crystal, symmetry, system, theory, remark, result, experiment
tetragonal intermetallic TaMo2, "P4/nmm, No. 129", -, hybrid DFT (HSE06), -, density of states within about 0.2 eV of the Fermi level 0.336 states/eV per atom, -
NiSi, Pmmn, -, OFR2, -, density of states within about 0.2 eV of the Fermi level 0.272 states/eV per atom; mean Fermi velocity 5.801 10⁵ m/s, -
tetragonal intermetallic Nb7Pt, "P4/mmm, No. 123", -, DFT (r2SCAN), "doubtful: the average over energy may be far from the value at the Fermi level itself, and can even change the other way", density of states within about 0.2 eV of the Fermi level 0.707 states/eV per atom, -
hexagonal strontium zinc silver phosphide Sr2ZnAgP2, "P-6m2, No. 187", -, hybrid DFT (HSE06), -, density of states within about 0.2 eV of the Fermi level 0.445 states/eV per atom, -
ScIr2AuB2, Cmmm, -, r²SCAN+D3(BJ)-ATM, -, density of states within about 0.2 eV of the Fermi level 0.368 states/eV per atom, -
MoCuZn, P4mm, -, MS1, -, density of states within about 0.2 eV of the Fermi level 0.510 states/eV per atom, -
trigonal intermetallic In3Bi2, "P-3m1, No. 164", -, r²SCAN+SOC, -, density of states within about 0.2 eV of the Fermi level 0.433 states/eV per atom, -
rhombohedral Cu3Hg2S3Te2, "R3m, No. 160", -, DFT (r2SCAN), -, density of states within about 0.2 eV of the Fermi level 0.610 states/eV per atom, -
BaRh2Ga, R-3m, -, r²SCAN+D3(BJ), -, density of states within about 0.2 eV of the Fermi level 0.668 states/eV per atom; mean Fermi velocity 3.870 10⁵ m/s, -
hexagonal intermetallic InLuZn, "P-62m, No. 189", -, HISS, doubtful, density of states within about 0.2 eV of the Fermi level 0.212 states/eV per atom, -
orthorhombic IrV, -, -1.5% [100] uniaxial strain, revTPSS, "doubtful: the average over energy may be far from the value at the Fermi level itself, and can even change the other way", density of states within about 0.2 eV of the Fermi level 0.595 states/eV per atom, -
tetragonal strontium calcium gold nitride SrCa2AuN, "P4/mmm, No. 123", -, DFT (LDA), -, density of states within about 0.2 eV of the Fermi level 0.526 states/eV per atom, -
hexagonal intermetallic MgRh5, "P-62m, No. 189", -, WC, -, density of states within about 0.2 eV of the Fermi level 1.236 states/eV per atom, -
CsCl-type CoSi, "Pm-3m, No. 221", -0.75% (001) biaxial strain, DFT-PBEsol, -, "density of states within about 0.2 eV of the Fermi level 0.820 states/eV per atom; mean Fermi velocity 2.786 10⁵ m/s; spin polarisation near the Fermi level -48.99 %; largest spin moment on one atom 0.498 μB; energy relative to the unstrained cell -1.665 meV/atom; mean in-plane stress, positive in tension 1.627 GPa", -
monoclinic rubidium silver indium fluoride RbAgInF6, "C2, No. 5", -, DFT-PBEsol, "doubtful: the average over energy may be far from the value at the Fermi level itself, and can even change the other way", density of states within about 0.2 eV of the Fermi level 0.621 states/eV per atom, -
rhombohedral Ge3C, "R3m, No. 160", -0.75% [11-20] uniaxial strain, SCAN, -, density of states within about 0.2 eV of the Fermi level 0.122 states/eV per atom, -
orthorhombic intermetallic NbRuIrCo, "Pmmm, No. 47", -1.6% (001) biaxial strain, r²SCAN+rVV10, -, "density of states within about 0.2 eV of the Fermi level 0.779 states/eV per atom; mean Fermi velocity 4.254 10⁵ m/s; energy relative to the unstrained cell 10.86 meV/atom; mean in-plane stress, positive in tension -8.082 GPa", -
orthorhombic Pd3Ru3Ge2Si, "Amm2, No. 38", -, WC, -, density of states within about 0.2 eV of the Fermi level 0.684 states/eV per atom, -
trigonal SnPAsO6, "P312, No. 149", in the SnVAsO6 lattice, PBEsol+SOC, -, density of states within about 0.2 eV of the Fermi level 0.051 states/eV per atom, -
B2 RuV, "Pm-3m, No. 221", -, HISS, -, density of states within about 0.2 eV of the Fermi level 1.111 states/eV per atom; mean Fermi velocity 4.313 10⁵ m/s, -
tetragonal intermetallic Ta4Nb3W, "P4/mmm, No. 123", -, vdW-DF3-opt2, -, density of states within about 0.2 eV of the Fermi level 1.275 states/eV per atom, -
tetragonal strontium iridium iron boride SrIrFeB2, "I-4m2, No. 119", -, HISS, -, density of states within about 0.2 eV of the Fermi level 0.247 states/eV per atom; spin polarisation near the Fermi level 84.99 %; largest spin moment on one atom 2.662 μB, -
hexagonal intermetallic YRh2Zn3, "P6/mmm, No. 191", -, DFT-PBEsol, -, density of states within about 0.2 eV of the Fermi level 0.582 states/eV per atom; shear modulus (Hill average) 51.34 GPa; Young's modulus (Hill average) 136.7 GPa; elastic constant C11 178.2 GPa; elastic constant C12 99.31 GPa; elastic constant C13 105.5 GPa, -
orthorhombic intermetallic Mo3Ru4Al, "Cmmm, No. 65", -, DFT (r2SCAN), -, density of states within about 0.2 eV of the Fermi level 0.591 states/eV per atom, -
CaZnAl, F-43m, -, hybrid DFT (HSE06), -, density of states within about 0.2 eV of the Fermi level 0.744 states/eV per atom; mean Fermi velocity 4.298 10⁵ m/s, -
tetragonal zirconium titanium arsenide ZrTiAs, "I4/mmm, No. 139", -, DFT (LDA), -, density of states within about 0.2 eV of the Fermi level 0.536 states/eV per atom, -
orthorhombic intermetallic NbVPt8, "Cmmm, No. 65", in the NbVAu8 lattice, hybrid DFT (HSE06), -, density of states within about 0.2 eV of the Fermi level 0.758 states/eV per atom, -
bcc K, -, -, DFT-PBEsol, -, "density of states within about 0.2 eV of the Fermi level 0.741 states/eV per atom; mean Fermi velocity 8.280 10⁵ m/s; Drude plasma energy (mean over directions) 4.229 eV; resistivity times mean free path, ρλ (mean over directions) 21.77 10⁻¹⁶ Ω m²", "plasma energy = 3.94 eV (from optical plasma edge, core polarisation neglected)"
TaGe2, Fddd, -, HSEsol, -, density of states within about 0.2 eV of the Fermi level 0.239 states/eV per atom, -
tetragonal intermetallic VPt, "P4/mmm, No. 123", -1% [001] uniaxial strain, r²SCAN-L, -, "density of states within about 0.2 eV of the Fermi level 0.745 states/eV per atom; mean Fermi velocity 4.204 10⁵ m/s; energy relative to the unstrained cell 1.724 meV/atom; uniaxial stress, positive in tension -3.508 GPa", -
orthorhombic VHf2CN2, "Imm2, No. 44", -, HISS, not the ground state; doubtful, density of states within about 0.2 eV of the Fermi level 0.153 states/eV per atom, -
LaSn2, P-3m1, on the lattice of SrSn2, DFT-PBEsol, -, "density of states within about 0.2 eV of the Fermi level 1.095 states/eV per atom; mean Fermi velocity 4.122 10⁵ m/s; Drude plasma energy (mean over directions) 4.569 eV; Drude plasma energy (in the basal plane) 4.707 eV; Drude plasma energy (along c) 4.278 eV; resistivity times mean free path, ρλ (mean over directions) 12.08 10⁻¹⁶ Ω m²", -